compound; theory; remark; thermochemical threshold energy at 0 K [eV]
fragmentation of gaseous Rh(NH₂)₃ into Rh(NH₂)₂ and NH₂⁻ upon electron capture; ωB97M-V//ωB97X-D3(BJ); not checked against measurements; 2.03